DFT results

PET-OMAD-S (machine-learned potential) run on thiospinel Ni₂CoS₄, +2.4% biaxial strain in the (001) plane finished: energy relative to the unstrained cell = 13.79 meV/atom, mean in-plane stress, positive in tension = 5.633 GPa
SevenNet-0 (machine-learned potential) run on Ir2CoAl3 in C2/m, +2.4% uniaxial strain along [010], other dimensions held finished: energy relative to the unstrained cell = 5.353 meV/atom, uniaxial stress, positive in tension = 5.238 GPa
GGA-PBEsol run on HfNF in F4̄3m, -3.6% uniaxial strain along [111] finished: energy relative to the unstrained cell = 6.863 meV/atom
GGA-PBEsol run on Sr2MgMoO6 in I4/m, +2.4% uniaxial strain along [100] finished: energy relative to the unstrained cell = 4.198 meV/atom, uniaxial stress, positive in tension = 4.535 GPa